Calculations on Ru at the symmetric Σ11 (113)[1-10] tilt GB in face-centered cubic Cu (1.18 solute atoms/nm²) with r2SCAN (remark: this method missed its lab check; the solute's site lies off the boundary plane) yield a segregation energy from its most stable site in bulk Cu (negative if bound) (most stable site) of 0.00 eV.